Computed values

Co substituting for Cu at the Σ5 (310)[001] symmetric tilt grain boundary in fcc Cu, one Co atom per 0.20 nm² of boundary, pulled along its normal at 0 K with the lateral lattice held, 40-site bicrystal 3.6 Å across at its narrowest with boundaries 12 Å apart, strain counted from the clean bicrystal's length, tension positive / RPBE (remark: a rearranged structure's, as it has already given way in part) / normal stress (at 9% strain): 10.4 GPa / normal stress (at 12% strain): 12.6 GPa / normal stress (at 15% strain): 13.2 GPa / normal stress (at 15.75% strain): 13.4 GPa
hydroxylated α-Al2O3(0001) surface with 15.3 bridging OH groups per nm², Hf atom (in Cl2Hf; bonded to 2 Cl, and to 3 O of the surface) of the adsorbed product of the step O-H* + O-HfCl3* → (O)2HfCl2* + HCl (earlier: HfCl4 binds at O-H and loses Cl as HCl), at a coverage of 0.73/nm² / PBEsol ΔSCF on r2SCAN+rVV10 geometries (remark: not checked against measurements; the product may have lower forms; less sure for a transition metal in a compound) / core-level Hf 4f7/2 binding-energy shift (relative to Hf bonded to 4 Cl in gaseous HfCl4): -3.56 eV
clean monoclinic HfO2(-111) surface, C atom (bonded to 3 H and N; one of 3 alike) of intact adsorbed NMe3, at a coverage of 0.76/nm² / r2SCAN ΔSCF on r2SCAN+rVV10 geometries (remark: its lab check passed, but had no case like this) / core-level C 1s binding energy (from the vacuum level of the adsorbate-free surface, calibrated to one measured line): 291.26 eV
diffusion of the pair of substitutional Ge and a vacancy on Si sites along the Σ5 (001) twist grain boundary in diamond-cubic Si, charge 0 / r2SCAN (remark: not checked against measurements) / migration barrier (along [310]): 2.15 eV / migration barrier in the easiest direction minus the bulk's: 1.64 eV / migration barrier in the easiest direction minus the bulk's, plus the segregation energy: -0.77 eV
cleavage of the ring–SiI3 bond in cyclo[CH(SiI3)CHCHCHCH]*, giving (Cp)* and SiI3*, on the (110) face of the tetragonal phase of MoSi2 terminated by Mo/Si / harmonic transition-state theory on RPBE//rev-vdW-DF2 (remark: the path may rise further; only an estimate, as no saddle converged) / log10 of the forward rate constant in s⁻¹ (200 °C): 4.0 / log10 of the forward rate constant in s⁻¹ (300 °C): 5.3 / log10 of the forward rate constant in s⁻¹ (400 °C): 6.2 / log10 of the backward rate constant in s⁻¹ (300 °C, per site at unit coverages): 2.9 / log10 of the reaction probability per collision from the gas (300 °C): -3.3
a-In–Ga–Zn–O with cation ratio In:Ga:Zn = 1:3:6, Zn atom (bonded to 4 O at 1.94 to 2.04 Å), quenched structure 7, no defects / HSE06 on r2SCAN geometries (remark: such values missed their lab check; a learned potential made the glass) / quadrupole coupling C_Q of ⁶⁷Zn: 22.9 MHz
amorphous SiO2 with 4.1 OH per nm², band of the O-H stretch of hydrogen-bonded OH bonded to Si (the 2nd highest in wavenumber of 3 such; one mode per cell) at the reacting site after the step O-H* + SiMe3(NC4H8) → O-SiMe2(NC4H8)* + CH4, 1.5 nm² cell / r2SCAN+rVV10 (remark: not checked against measurements; one small patch, and a learned potential made the glass; the product may have lower forms) / infrared intensity (per cell, field normal to the surface): 0.3 km/mol
gas-phase dissociative ionization e⁻ + SbMe2(OSiMe3) → SbMe(OSiMe3) + CH3⁺ + 2 e⁻ / r2SCAN-D4//ωB97X-D3(BJ) (remark: not checked against measurements) / thermochemical threshold energy at 0 K: 12.47 eV
BCl3 on GaN(10-10) with every surface Ga bonded to one F and every surface N bonded to one H, coverage 1.01 per nm², reacted: split into BFCl2 (with F from the surface, unbound) and Cl (on Ga), 1 B-Cl bond opened / r2SCAN+rVV10 (remark: not checked against measurements; other products may be lower) / reactive adsorption energy from the gas (negative if exothermic): -1.45 eV
SiO2/Si(001) interface, Si dangling bond (backed by three Si, a centre of the Pb family) near the interface, 0.9 Å into the Si from interface 1, total charge 0, reaction: Si-Cl + H2O → Si-OH + HCl / HISS + transition-state theory with a kT/h prefactor (remark: one path at one site in one model; more than one step, with one saddle converged; not checked against measurements) / log10 of the zero-point-corrected forward rate per second (at 125 °C): -6.1 / log10 of the zero-point-corrected forward rate per second (at 400 °C): 1.9
the aqueous cleavage of the Si-Si bond of SiH-Si under the dimer of a nine-atom cage cut from Si(100) and capped with H (a cluster model of silicon) by HF2⁻, 3 further explicit waters, etchant at 1 mol/L, associative path / LC-ωPBE-D3(BJ)/SMD//B3LYP-D4 (remark: this method missed its lab check; the change with temperature is unreliable) / log10 of the Eyring rate per bond in s⁻¹ (80 °C, 1 mol/L of etchant): -6.9
amorphous indium gallium zinc oxide (In:Ga:Zn = 5:1:6 in atomic ratio) with interstitial chlorine, charge -1, as a chloride ion, with Cl bonded to Zn at 2.34 Å, Zn at 2.43 Å, Zn at 2.51 Å / r2SCAN (remark: a learned potential made the glass) / highest harmonic wavenumber of the defect's atoms, with the host held: 265 cm-1 / Bader charge of that Cl: -0.68 e